## HfNb2Mo3 (P4/mmm)
r2SCAN+SOC results
average DOS within approximately ±0.4 eV of the Fermi level: 1.012 states/eV per atom